Computed values

Task: estimate the DD-RSH-CAM result for a Ti-on-Y substitution (Ti(Y)) in C-type yttrium(III) oxide (on the 8a site with 6 O neighbours at a mean 2.28 Å) (remark: this method missed its lab check on levels).
Answer: zero-phonon line energy E_ZPL for capture of a hole by the defect with charge 0 4.29 eV, reorganisation energy λ for hole capture by a centre of charge 0 1.41 eV, average phonon energy for hole capture in charge state 0 65 meV, lower-bound Huang-Rhys factor for capture of a hole by the defect with charge 0 21.7, classical barrier for nonradiative hole capture in charge state 0 1.47 eV and peak photon energy emitted if hole capture by the 0 charge state is radiative 2.88 eV

Q: What does HSE06 give for a Fe-on-Si substitution (Fe(Si)) in 3C-carborundum (remark: this method missed its lab check on levels)?
A: The zero-phonon energy for electron capture at a centre of charge 0 is 1.22 eV, the relaxation energy E_rel (electron capture, initial charge 0) is 0.28 eV, the mean phonon energy Eph for capture of an electron by the 0 charge state is 87 meV, the lower bound on the Huang–Rhys factor S for electron capture in charge state 0 is 3.2, the classical ΔEb for nonradiative electron capture at charge 0 is 0.79 eV and the emission peak energy for radiative electron capture in charge state 0 is 0.94 eV.

Task: estimate the HSE06 result for a Mg-on-W substitution (Mg(W)) in 2H-tungsten(IV) selenide.
Answer: zero-phonon line energy E_ZPL for capture of a hole by the defect with charge -2 1.12 eV, reorganisation energy λ for hole capture by a centre of charge -2 0.03 eV, peak photon energy emitted if hole capture by the -2 charge state is radiative 1.09 eV and free-to-bound emission linewidth at 300 K (hole capture in charge state -2) 0.09 eV

Task: estimate the HSE06 result for a Mo-on-In substitution (Mo(In)) in ordered In0.75Al0.25As (space group P-43m, No. 215) (an ordered alloy).
Answer: zero-phonon line energy E_ZPL for capture of a hole by the defect with charge 0 0.83 eV, reorganisation energy λ for hole capture by a centre of charge 0 0.21 eV, average phonon energy for hole capture in charge state 0 23 meV, lower-bound Huang-Rhys factor for capture of a hole by the defect with charge 0 9.1, classical barrier for nonradiative hole capture in charge state 0 0.45 eV and peak photon energy emitted if hole capture by the 0 charge state is radiative 0.62 eV

Task: estimate the r²SCAN with HSE06 band edges + a polaron self-interaction correction result for a B-on-Sn substitution (B(Sn)) in rutile tin(IV) oxide (space group P42/mnm, No. 136) (remark: this method missed its lab check on levels).
Answer: zero-phonon energy for electron capture at a centre of charge 0 1.27 eV, relaxation energy E_rel (electron capture, initial charge 0) 0.79 eV, mean phonon energy Eph for capture of an electron by the 0 charge state 64 meV, lower bound on the Huang–Rhys factor S for electron capture in charge state 0 12.4 and classical ΔEb for nonradiative electron capture at charge 0 0.07 eV

Task: estimate the HSE06 result for a Ru-on-Ta substitution (Ru(Ta)) in ferroelectric lithium metatantalate (space group R3c, No. 161).
Answer: zero-phonon line energy E_ZPL for capture of a hole by the defect with charge -1 2.80 eV, reorganisation energy λ for hole capture by a centre of charge -1 0.85 eV, average phonon energy for hole capture in charge state -1 87 meV, lower-bound Huang-Rhys factor for capture of a hole by the defect with charge -1 9.8, classical barrier for nonradiative hole capture in charge state -1 1.12 eV and peak photon energy emitted if hole capture by the -1 charge state is radiative 1.95 eV

Q: What does r²SCAN with HSE06 band edges give for B on N's site in alpha-Si3N4 (space group P31c) (on the 2a site with 3 Si neighbours at a mean 1.73 Å)?
A: The zero-phonon line energy E_ZPL for capture of a hole by the defect with charge -1 is 3.92 eV, the reorganisation energy λ for hole capture by a centre of charge -1 is 1.15 eV, the average phonon energy for hole capture in charge state -1 is 67 meV, the lower-bound Huang-Rhys factor for capture of a hole by the defect with charge -1 is 17.3, the classical barrier for nonradiative hole capture in charge state -1 is 1.67 eV and the free-to-bound emission linewidth at 300 K (hole capture in charge state -1) is 0.70 eV.

Task: estimate the DD-RSH-CAM result for Y on Mo's site in 2H-MoSe2 (space group P63/mmc) (remark: the carriers may be the host's own; this method missed its lab check on levels).
Answer: zero-phonon energy for electron capture at a centre of charge 0 1.08 eV, relaxation energy E_rel (electron capture, initial charge 0) 0.03 eV, emission peak energy for radiative electron capture in charge state 0 1.05 eV and full width at half maximum of the emission band at 300 K for electron capture at charge 0 0.09 eV

Q: What does r²SCAN with HSE06 band edges + a polaron self-interaction correction give for F on O's site in HfZrO4 (space group P-1) (an ordered alloy, on the 2i site with 1 Hf + 2 Zr + 1 O neighbours at a mean 2.20 Å) (remark: this method missed its lab check on levels)?
A: The zero-phonon line energy E_ZPL for capture of a hole by the defect with charge 0 is 4.88 eV, the reorganisation energy λ for hole capture by a centre of charge 0 is 0.70 eV, the average phonon energy for hole capture in charge state 0 is 71 meV, the lower-bound Huang-Rhys factor for capture of a hole by the defect with charge 0 is 9.9, the classical barrier for nonradiative hole capture in charge state 0 is 6.21 eV and the free-to-bound emission linewidth at 300 K (hole capture in charge state 0) is 0.56 eV.

Task: estimate the DD-RSH-CAM result for F on O's site in ferroelectric LiNbO3 (space group R3c) (remark: this method missed its lab check on levels).
Answer: zero-phonon line energy E_ZPL for capture of a hole by the defect with charge 0 5.13 eV, reorganisation energy λ for hole capture by a centre of charge 0 1.13 eV, average phonon energy for hole capture in charge state 0 88 meV, lower-bound Huang-Rhys factor for capture of a hole by the defect with charge 0 12.8, classical barrier for nonradiative hole capture in charge state 0 3.53 eV and peak photon energy emitted if hole capture by the 0 charge state is radiative 4.00 eV

Q: What does HSE06 give for a C-on-Ba substitution (C(Ba)) in rhombohedral barium titanium oxide (remark: not converged with the cell's size)?
A: The zero-phonon line energy E_ZPL for capture of a hole by the defect with charge +1 is 3.45 eV, the reorganisation energy λ for hole capture by a centre of charge +1 is 1.00 eV, the average phonon energy for hole capture in charge state +1 is 84 meV, the lower-bound Huang-Rhys factor for capture of a hole by the defect with charge +1 is 11.8, the classical barrier for nonradiative hole capture in charge state +1 is 1.52 eV and the peak photon energy emitted if hole capture by the +1 charge state is radiative is 2.46 eV.

Q: What does DD-RSH-CAM give for a vanadium-on-Cd substitution in CdTe (cadmium(II) telluride) (remark: this method missed its lab check on levels)?
A: The zero-phonon energy for electron capture at a centre of charge +1 is 1.51 eV, the relaxation energy E_rel (electron capture, initial charge +1) is 0.32 eV, the mean phonon energy Eph for capture of an electron by the +1 charge state is 16 meV, the lower bound on the Huang–Rhys factor S for electron capture in charge state +1 is 19.8, the classical ΔEb for nonradiative electron capture at charge +1 is 1.10 eV and the emission peak energy for radiative electron capture in charge state +1 is 1.19 eV.

Q: What does r²SCAN with HSE06 band edges give for Ta at an interstitial site (Ta(i)) in zinc-blende aluminum monophosphide (remark: a lower state may be missing)?
A: The zero-phonon line energy E_ZPL for capture of a hole by the defect with charge +1 is 1.32 eV, the reorganisation energy λ for hole capture by a centre of charge +1 is 0.19 eV, the average phonon energy for hole capture in charge state +1 is 46 meV, the lower-bound Huang-Rhys factor for capture of a hole by the defect with charge +1 is 4.1, the classical barrier for nonradiative hole capture in charge state +1 is 1.71 eV and the free-to-bound emission linewidth at 300 K (hole capture in charge state +1) is 0.26 eV.

Task: estimate the r²SCAN+rVV10 with HSE06 band edges result for W at an interstitial site (W(i)) in AlSb (aluminium antimonide) (remark: a lower state may be missing).
Answer: zero-phonon energy for electron capture at a centre of charge +1 1.12 eV, relaxation energy E_rel (electron capture, initial charge +1) 0.13 eV, mean phonon energy Eph for capture of an electron by the +1 charge state 27 meV, lower bound on the Huang–Rhys factor S for electron capture in charge state +1 4.9, classical ΔEb for nonradiative electron capture at charge +1 1.80 eV and full width at half maximum of the emission band at 300 K for electron capture at charge +1 0.21 eV

Q: What does r²SCAN+rVV10 with HSE06 band edges give for a Ta-on-Cd substitution (Ta(Cd)) in wurtzite cadmium(II) sulfide (remark: an unsure finite-size correction)?
A: The zero-phonon energy for electron capture at a centre of charge +3 is 1.25 eV, the relaxation energy E_rel (electron capture, initial charge +3) is 0.32 eV, the mean phonon energy Eph for capture of an electron by the +3 charge state is 35 meV, the lower bound on the Huang–Rhys factor S for electron capture in charge state +3 is 9.3, the classical ΔEb for nonradiative electron capture at charge +3 is 0.67 eV and the full width at half maximum of the emission band at 300 K for electron capture at charge +3 is 0.33 eV.

Q: What does r²SCAN with HSE06 band edges give for Ta at an interstitial site (Ta(i)) in ZnSe (zinc monoselenide) (remark: a lower state may be missing)?
A: The zero-phonon line energy E_ZPL for capture of a hole by the defect with charge +1 is 1.93 eV, the reorganisation energy λ for hole capture by a centre of charge +1 is 0.43 eV, the average phonon energy for hole capture in charge state +1 is 20 meV, the lower-bound Huang-Rhys factor for capture of a hole by the defect with charge +1 is 21.9, the classical barrier for nonradiative hole capture in charge state +1 is 1.31 eV and the free-to-bound emission linewidth at 300 K (hole capture in charge state +1) is 0.36 eV.

Q: What does HSE06 give for Ru at an interstitial site (Ru(i)) in 2H-molybdenum(IV) sulfide (remark: a lower state may be missing; this method missed its lab check on levels)?
A: The zero-phonon line energy E_ZPL for capture of a hole by the defect with charge -1 is 0.87 eV, the reorganisation energy λ for hole capture by a centre of charge -1 is 0.11 eV, the average phonon energy for hole capture in charge state -1 is 43 meV, the lower-bound Huang-Rhys factor for capture of a hole by the defect with charge -1 is 2.4, the classical barrier for nonradiative hole capture in charge state -1 is 1.38 eV and the peak photon energy emitted if hole capture by the -1 charge state is radiative is 0.76 eV.

Q: What does HSE06 give for a Ba-on-Ga substitution (Ba(Ga)) in ZnInGaO4 (IGZO) (space group R3m, No. 160) (remark: not checked against measurements)?
A: The zero-phonon energy for electron capture at a centre of charge 0 is 1.81 eV, the relaxation energy E_rel (electron capture, initial charge 0) is 1.01 eV, the mean phonon energy Eph for capture of an electron by the 0 charge state is 47 meV, the lower bound on the Huang–Rhys factor S for electron capture in charge state 0 is 21.7, the classical ΔEb for nonradiative electron capture at charge 0 is 0.16 eV and the emission peak energy for radiative electron capture in charge state 0 is 0.80 eV.

Q: What does HSE06 give for substitutional Pt (Pt(Ge)) in Ge (germanium) (remark: an unsure finite-size correction; this method missed its lab check on levels)?
A: The zero-phonon line energy E_ZPL for capture of a hole by the defect with charge -1 is 0.50 eV.

Q: What does DD-RSH-CAM give for Cr on Al's site in YAl3N4 (space group Cm) (an ordered alloy, on the 2a site with 4 N neighbours at a mean 1.95 Å) (remark: this method missed its lab check on levels)?
A: The zero-phonon energy for electron capture at a centre of charge +1 is 2.62 eV, the relaxation energy E_rel (electron capture, initial charge +1) is 1.03 eV, the mean phonon energy Eph for capture of an electron by the +1 charge state is 83 meV, the lower bound on the Huang–Rhys factor S for electron capture in charge state +1 is 12.4, the classical ΔEb for nonradiative electron capture at charge +1 is 0.61 eV and the emission peak energy for radiative electron capture in charge state +1 is 1.59 eV.

Task: estimate the DD-RSH-CAM result for interstitial F in α-quartz GeO2 (space group P3121) (remark: a lower state may be missing; this method missed its lab check on levels).
Answer: zero-phonon energy for electron capture at a centre of charge 0 4.64 eV, relaxation energy E_rel (electron capture, initial charge 0) 2.38 eV, emission peak energy for radiative electron capture in charge state 0 2.26 eV and full width at half maximum of the emission band at 300 K for electron capture at charge 0 0.98 eV

Q: What does DD-RSH-CAM give for a Mo-on-La substitution (Mo(La)) in hexagonal lanthanum(III) oxide (space group P-3m1, No. 164)?
A: The zero-phonon energy for electron capture at a centre of charge +3 is 3.43 eV, the relaxation energy E_rel (electron capture, initial charge +3) is 1.27 eV, the mean phonon energy Eph for capture of an electron by the +3 charge state is 85 meV, the lower bound on the Huang–Rhys factor S for electron capture in charge state +3 is 15.0, the classical ΔEb for nonradiative electron capture at charge +3 is 0.91 eV and the emission peak energy for radiative electron capture in charge state +3 is 2.15 eV.

Task: estimate the DD-RSH-CAM result for Nb on Bi's site in Aurivillius-phase SrBi2Ta2O9 (space group Cmc21).
Answer: zero-phonon line energy E_ZPL for capture of a hole by the defect with charge +1 4.13 eV, reorganisation energy λ for hole capture by a centre of charge +1 1.53 eV, average phonon energy for hole capture in charge state +1 64 meV, classical barrier for nonradiative hole capture in charge state +1 1.11 eV, peak photon energy emitted if hole capture by the +1 charge state is radiative 2.60 eV and free-to-bound emission linewidth at 300 K (hole capture in charge state +1) 0.80 eV

Q: What does r²SCAN with HSE06 band edges give for an Ir-on-Zr substitution (Ir(Zr)) in t-zirconium oxide?
A: The zero-phonon line energy E_ZPL for capture of a hole by the defect with charge -1 is 3.44 eV, the reorganisation energy λ for hole capture by a centre of charge -1 is 0.88 eV, the average phonon energy for hole capture in charge state -1 is 76 meV, the lower-bound Huang-Rhys factor for capture of a hole by the defect with charge -1 is 11.7, the classical barrier for nonradiative hole capture in charge state -1 is 1.85 eV and the free-to-bound emission linewidth at 300 K (hole capture in charge state -1) is 0.64 eV.